DFT results

With r2SCAN, we obtain for TiMnAs (space group P-62m) a free-carrier plasma energy without interband screening of 2.36 eV, a lowest plasmon energy ħω_pl of 20.03 eV, an α$_s$ (opaque sample) of 46 %, a light transmittance τ$_v$ of a 10 nm layer of 25 % and an average imaginary part of the interband relative permittivity (800–2500 nm) of 35.
Calculations on Zr$_6$O (space group Pnma) with r2SCAN yield an average Bader volume of Zr of 22.2 Å3 and an average Bader volume of O of 10.3 Å3.
Calculations on K$_2$CdPb (space group Cmcm) with r2SCAN yield an average QTAIM charge of K of 0.72 e, an average QTAIM charge of Cd of -0.29 e and an average QTAIM charge of Pb of -1.16 e.
With r2SCAN, we obtain for ordered Cs$_{0.5}$Li$_{0.5}$NH$_2$ (space group P6$_2$22) a band gap pressure coefficient of 176 meV/GPa, a computed band gap volume deformation potential of -3.52 eV, a computed volume deformation potential of the minimum direct band gap of -3.71 eV and a hydrostatic bulk modulus of 20.0 GPa.
Calculations on MgMn$_6$P$_4$ (space group P$\bar{6}$m2) with r2SCAN yield a formation energy from the elements of -0.57 eV per atom.
Calculations on Ca3NbO6 (space group P21/c) with r2SCAN yield a net magnetization of 0.10 μ_B/atom.
With r2SCAN, we obtain for BaLaPt2 (space group P4/mmm) a La–Pt nearest-neighbor distance of 3.07 Å and a Ba–Pt nearest-neighbor distance of 3.44 Å.
Calculations on CsRbMn2Cl6 (space group P63/mmc) with r²SCAN+U+rVV10 yield a number of 5p electrons per cesium atom in filled states of 6.0, a centre of gravity of the occupied Cs 5p states with respect to the top of the valence band of -6.54 eV, a number of 4p electrons per rubidium atom in filled states of 6.0, a centre of gravity of the occupied Rb 4p states with respect to the top of the valence band of -9.26 eV, a number of 3d electrons per manganese atom in filled states of 5.2 and a centre of gravity of the occupied Mn 3d states with respect to the top of the valence band of -2.60 eV.
Calculations on YInSe$_2$ (space group R$\bar{3}$m) with r²SCAN+rVV10 shifted to the HSE06 gap yield an ordinary refractive index at 589 nm of 3.24 and a real part of the refractive index for E ∥ c at 589 nm of 3.61.
With r2SCAN, we obtain for Hf$_3$N$_2$ (space group R3m) a volume-normalized absorption cross section of a small nanosphere in water (400–700 nm) of 22 μm²/μm³ and a volume-normalized absorption cross section of a small nanosphere in water (700–1350 nm) of 6.5 μm²/μm³.
Calculations on V$_5$Mn$_4$Rh (space group P4/mmm) with r²SCAN+SOC yield a magnetocrystalline anisotropy energy per unit volume of -0.16 MJ/m³ and an anisotropy energy E$_{ani}$ of -0.015 meV per magnetic atom.
Calculations on FeTiO$_3$ (space group Cc) with r²SCAN+U yield an average electron effective mass of 3.20 m_e.
With r2SCAN, we obtain for Sc$_2$FeRu$_4$RhB$_2$ (space group P4/mbm) a PDOS(E$_F$) of scandium 3d orbitals per eV per atom of Sc of 0.35, a PDOS(E$_F$) of iron 3d orbitals per eV per atom of Fe of 0.43, a PDOS(E$_F$) of ruthenium 4d orbitals per eV per atom of Ru of 0.98, a PDOS(E$_F$) of rhodium 4d orbitals per eV per atom of Rh of 0.45 and a PDOS(E$_F$) of boron 2p orbitals per eV per atom of B of 0.22.
Calculations on SrPt$_4$As$_6$ (space group C2/c) with r2SCAN yield a computed band gap of 0.27 eV.
Calculations on Y$_2$Sc$_3$Pd$_2$ (space group C2/m) with r2SCAN yield an average Bader volume of Y of 21.5 Å3, an average Bader volume of Sc of 17.7 Å3 and an average Bader volume of Pd of 34.9 Å3.
With r2SCAN, we obtain for InSbO4 (space group P21/c) a K$_0$ of 178 GPa.
With r2SCAN, we obtain for Sr$_2$NF (space group R3m) a computed band gap of 1.81 eV.
Calculations on CaMgPtSn (space group Amm2) with r2SCAN yield an average Bader volume of Ca of 14.6 Å3, an average Bader volume of Mg of 7.8 Å3, an average Bader volume of Pt of 35.8 Å3 and an average Bader volume of Sn of 31.3 Å3.
With r2SCAN, we obtain for SrYAu2 (space group P4/mmm) a main component V$_{zz}$ of the EFG tensor at Sr of -4.12 ×10²¹ V/m², an electric field gradient asymmetry η at the strontium nucleus of 0.00, a magnitude of e²qQ/h at the Sr site of 30.4 MHz, a position of the highest-frequency peak in the strontium NQR spectrum of 5.06 MHz, a main component V$_{zz}$ of the EFG tensor at Y of 2.95 ×10²¹ V/m² and an electric field gradient asymmetry η at the yttrium nucleus of 0.00.
With r2SCAN, we obtain for YHf$_2$P$_3$ (space group P$\bar{3}$m1) a worst-axis resistivity scaling figure of merit ρ$_0$ × λ of 23.3 ×10⁻¹⁶ Ω m².
Calculations on NaLiWCl$_6$ (space group P$\bar{3}$1c) with r²SCAN+U yield an average electron effective mass of 5.90 m_e.
With r²SCAN+rVV10, we obtain for C$_7$H$_5$NSSe (space group P2$_1$/c) a formation energy from the elements of 0.04 eV per atom.
Calculations on Ta$_5$Al$_3$ (space group Cmmm) with r2SCAN yield a total DOS at the Fermi energy calculated with SOC of 0.57 per eV per atom and a cohesive energy including spin-orbit coupling of 6.28 eV per atom.
With r2SCAN, we obtain for Y$_3$Cu$_4$Zn$_2$ (space group Amm2) an average Bader volume of Y of 15.9 Å3, an average Bader volume of Cu of 19.7 Å3 and an average Bader volume of Zn of 19.0 Å3.